Crystal & Space group & Functional & Result \\
\hline
Fe$_{3}$CrB$_{2}$ & Fmm2, No. 42 & r2SCAN & theoretical band gap E$_{g}$ 0.00 eV \\
Ga$_{3}$Cu$_{2}$Ba & Cmcm, No. 63 & r2SCAN & enthalpy of formation -0.37 eV atom⁻¹ \\